Computed values

When a two-dimensional (2D) nanosheet of MnBiSbTe₄ is calculated with GGA-PBEsol, the magnetization M is 0.71 μB/atom.
When hcp Ni (P63/mmc) is calculated with r²SCAN (remark: doubtful), the magnetization M is 0.73 μB/atom. In the lab, Ni (Fm-3m) shows a saturation moment per atom of 0.6 μB (bulk).
When MoCrO4 (Cmm2) (+2% uniaxial strain along [100]) is calculated with GGA-PBEsol, the magnetization M is 0.00 μB/atom.
We ran GGA-PBEsol on Mn₂FeCo (P4mm) (+1.5% biaxial strain parallel to (110), zero out-of-plane strain) and found that its magnetization M is 1.70 μB/atom.
We ran rSCAN on Co₂NiMn (I4/mmm) (fixed Co₂NiAl cell) and found that its magnetization M is 2.00 μB/atom.
We ran rVV10 on Re₅FeSn₂ (Amm2) (pressurized to 15 GPa) and found that its magnetization M is 0.19 μB/atom.
We ran GGA-PBEsol on Co₃Al (P3̄m1) (uniaxial strain ∥ [112̄0]: -3%) and found that its magnetization M is 0.00 μB/atom.
We ran GGA-PBE on AuMnSb (I4̄m2) and found that its magnetization M is 0.00 μB/atom.